Calculated properties

methylated amorphous SiO2 (a model of SiOCH), with 2.8 Si-CH3 and 1.4 OH per nm², reaction O-[C3H9Si]* + Ta(NMe2)5 → O-Ta(NMe2)4* + [C3H9Si]NMe2 (Ta(NMe2)5 = pentakis(dimethylamido)tantalum) at a full inhibitor layer of (dimethylamino)trimethylsilane (bound by SiMe3(NMe2) + H* → SiC3H9* + C2H7N; 0.7 per nm²), 1.45 nm² cell
functional: r2SCAN+rVV10
remark: not checked against measurements; a higher saddle may lie on the way; from a constrained structure, not a true saddle; one patch of a glass that a learned potential made; the slab may have a lower form
saddle-point energy relative to the isolated reactants: 1.84 eV
ΔE‡ (from the adsorbed state): 2.64 eV